First-principles data

Ag1 Ga1 Mg2 S4 [#121]
functional: r²SCAN
remark: signs depend on the cell's orientation
piezoelectric stress coefficient e14: -0.26 C/m²
piezoelectric stress coefficient e36: -0.22 C/m²

Al1 Ga1 Mg1 Se2 Te2 [#1]
functional: r²SCAN+rVV10 and r²SCAN
remark: signs depend on the cell's orientation
piezoelectric stress coefficient e21: 0.02 C/m²
piezoelectric stress coefficient e22: -0.03 C/m²
piezoelectric stress coefficient e23: 0.01 C/m²
piezoelectric stress coefficient e24: -0.01 C/m²
piezoelectric stress coefficient e25: 0.10 C/m²
piezoelectric stress coefficient e26: -0.01 C/m²

Ag1 La1 Mo2 O8 [#82]
functional: r²SCAN
remark: signs depend on the cell's orientation
piezoelectric stress coefficient e14: -0.10 C/m²
piezoelectric stress coefficient e15: -0.22 C/m²
piezoelectric stress coefficient e31: -0.08 C/m²
piezoelectric stress coefficient e36: 0.20 C/m²

F6 Ge1 Li2 [#150]
functional: r²SCAN
remark: signs depend on the cell's orientation
piezoelectric stress coefficient e11: 0.06 C/m²
piezoelectric stress coefficient e14: -0.10 C/m²

Cu1 Ga5 Te8 [#5]
functional: r²SCAN+rVV10 and r²SCAN
remark: signs depend on the cell's orientation
piezoelectric stress coefficient e34: 0.02 C/m²
piezoelectric stress coefficient e36: 0.03 C/m²

Nb3 O24 P6 Sb1 [#146]
functional: r²SCAN
remark: signs depend on the cell's orientation
piezoelectric stress coefficient e11: 0.19 C/m²
piezoelectric stress coefficient e14: 0.03 C/m²
piezoelectric stress coefficient e15: -0.13 C/m²
piezoelectric stress coefficient e22: -0.42 C/m²
piezoelectric stress coefficient e31: -0.19 C/m²
piezoelectric stress coefficient e33: 0.00 C/m²

As1 Ba1 Ca2 Sb1 [#99]
functional: r²SCAN+rVV10 and r²SCAN
remark: signs depend on the cell's orientation
piezoelectric stress coefficient e15: 0.00 C/m²
piezoelectric stress coefficient e31: 0.13 C/m²
piezoelectric stress coefficient e33: -0.56 C/m²

Eu2 Ge1 Se4 [#4]
functional: PBEsol+U
remark: signs depend on the cell's orientation
piezoelectric stress coefficient e34: -0.07 C/m²
piezoelectric stress coefficient e36: -0.01 C/m²

La2Hf2O7 [P21]
functional: r²SCAN
remark: signs depend on the cell's orientation
piezoelectric stress coefficient e14: -0.06 C/m²
piezoelectric stress coefficient e16: -0.03 C/m²
piezoelectric stress coefficient e21: -0.87 C/m²
piezoelectric stress coefficient e22: -0.66 C/m²
piezoelectric stress coefficient e23: -0.93 C/m²
piezoelectric stress coefficient e25: 0.00 C/m²

La4 Mn1 O1 S6 [#186]
functional: r²SCAN and HSE06
remark: signs depend on the cell's orientation
piezoelectric stress coefficient e15: -0.64 C/m²
piezoelectric stress coefficient e31: -0.03 C/m²
piezoelectric stress coefficient e33: -0.78 C/m²

ordered Hg0.5Cd0.5Te [#8]
functional: r²SCAN+rVV10 and r²SCAN
remark: signs depend on the cell's orientation
piezoelectric stress coefficient e11: 0.09 C/m²
piezoelectric stress coefficient e12: -0.04 C/m²
piezoelectric stress coefficient e13: -0.04 C/m²
piezoelectric stress coefficient e15: 0.04 C/m²
piezoelectric stress coefficient e24: -0.09 C/m²
piezoelectric stress coefficient e26: -0.04 C/m²

BaCaMgAs2 [Cmc21]
functional: r²SCAN+rVV10 and r²SCAN
remark: signs depend on the cell's orientation
piezoelectric stress coefficient e15: 0.09 C/m²
piezoelectric stress coefficient e24: 0.23 C/m²
piezoelectric stress coefficient e31: -0.10 C/m²
piezoelectric stress coefficient e32: 0.53 C/m²
piezoelectric stress coefficient e33: -0.60 C/m²